Calculations on ClF3/a-HfO2 with 6.7 surface OH groups per nm² (coverage 0.84 per nm², intact) with HSE06-D3//r2SCAN+rVV10 (remark: not checked against measurements; one small patch, and a learned potential made the glass; at best metastable, as a reacted form is lower in r2SCAN+rVV10) yield an adsorption energy (negative if bound) of -1.09 eV.
Calculations on InI3 on the (101) face of low-cristobalite SiO2 bearing 4.9 single silanol groups per nm² (coverage 0.61 per nm², intact) with ωB97M-V//r2SCAN+rVV10 (remark: the same calculation in r2SCAN+rVV10 missed its lab check; counts from the monomer, though the vapour can be largely dimers) yield an adsorption energy (negative if bound) of -1.22 eV.
Calculations on Ta(NtBu)(NEt2)3 adsorbed on Ru(0001), with a quarter layer of O in hcp hollows (2×2) (coverage 0.57 per nm², intact) with vdW-DF2 (remark: not checked against measurements) yield an adsorption energy (negative if bound) of -1.45 eV.
Calculations on XeF2 adsorbed on the fluorinated m-ZrO2(-111) surface with a surface F density of 18.0 nm⁻² (coverage 0.75 per nm², intact) with ωB97M-V//r2SCAN+rVV10 (remark: not checked against measurements; the surface is metastable, as it has a lower form; a bond of the surface opens) yield an adsorption energy (negative if bound) of -1.06 eV.
With RPBE-D3//r2SCAN+rVV10, we obtain for hydroxylated wurtzite ZnO(10-10) with 3.0 terminal OH, 3.0 bridging OH and 3.0 H2O per nm², with Si2Cl6 adsorbed (coverage 0.75 per nm², intact) (remark: not checked against measurements; at best metastable, as a reacted form is lower in r2SCAN+rVV10; a bond of the surface opens) an adsorption energy (negative if bound) of -0.92 eV.
Calculations on HfI4/β-Si3N4(0001) with 6.0 F nm⁻² and 6.0 NH nm⁻² (coverage 0.67 per nm², intact) with HSE06-D3//r2SCAN+rVV10 (remark: not checked against measurements) yield an adsorption energy (negative if bound) of -0.86 eV.
With rev-vdW-DF2//r2SCAN+rVV10, we obtain for AlCl3 adsorbed at the bare (100) facet of NiO (coverage 0.73 per nm², intact) (remark: not checked against measurements; no Hubbard U; counts from the monomer, though the vapour can be largely dimers) an adsorption energy (negative if bound) of -2.72 eV.
Calculations on XeF2 adsorbed on Si(100)-(2×1) with one OH and one H per dimer, all OH on the same side of the row (coverage 0.85 per nm², intact) with RPBE-D3//r2SCAN+rVV10 (remark: not checked against measurements; at best metastable, as a reacted form is lower in r2SCAN+rVV10) yield an adsorption energy (negative if bound) of -0.35 eV.
Calculations on HfCl4 adsorbed on Cu(100), with half a layer of Cl in fourfold hollows (c(2×2)) (coverage 0.99 per nm², intact) with r2SCAN+rVV10 in VASP (remark: not checked against measurements) yield an adsorption energy (negative if bound) of -0.46 eV.
Calculations on MoOI2(ads) on O-precovered Mo(110) with an O areal density of 10.7 × 10^14 cm⁻² (1.12 nm² cell) with RPBE//rev-vdW-DF2 (remark: the same calculation in rev-vdW-DF2 missed its lab check on clean surfaces; the layer rearranges into a higher form than its reference, and a lower one may exist; an adsorbed state may be short-lived; the layer has a lower arrangement that the search missed) yield an adsorption energy (negative if bound) of -1.60 eV and a change in adsorption energy from the clean surface (positive if weaker) of 2.58 eV.
With rev-vdW-DF2//r2SCAN+rVV10, we obtain for W(NtBu)2(NMe2)2 adsorbed on Si0.5Ge0.5(100)-(2×1), with one Cl on each dimer atom (coverage 0.41 per nm², intact) (remark: not checked against measurements; the gap nearly closes, so it's sensitive to the cell and method; one random arrangement of the alloy) an adsorption energy (negative if bound) of -0.54 eV.
Calculations on AlMe2Cl adsorbed on amorphous Al2O3 with 7.2 F per nm² (coverage 0.90 per nm², intact) with rev-vdW-DF2//r2SCAN+rVV10 (remark: not checked against measurements; one small patch, and a learned potential made the glass; counts from the monomer, though the vapour can be largely dimers; the surface is metastable, as it has a lower form; a bond of the surface opens) yield an adsorption energy (negative if bound) of -1.78 eV.